{"compound": "Pd4MnTi3", "space_group": "P4/mmm", "system": "-2.4% (001) biaxial strain", "method": "PET-OMat-S (machine-learned potential)", "energy relative to the unstrained cell [meV/atom]": 6.098, "mean in-plane stress, positive in tension [GPa]": -2.430}